Formula, Space group, System, Method, Average DOS within approximately ±0.4 eV of the Fermi level [states/eV per atom]
Ca4Y3ScTe8, R-3m, "La substituting for Y, 1 in 6", optB88-vdW, 0.509
Sr₃Pd₈Au, C2/m, "neutral antisite palladium on the strontium sublattice (16-fold site), simulation box of 36 atoms", DFT-HSE06, 0.512